DFT results

| Formula | Symmetry | Case | Theory | Calculated lowest direct bandgap [eV] |
|---|---|---|---|---|
| GeSi2O6 | C2 | - | GW (G0W0@PBE) | 7.902 |
| TiSnS4 | P3m1, no. 156 | +2% biaxial strain in the (0001) plane, other dimensions held | GW (G0W0@PBE) | 1.569 |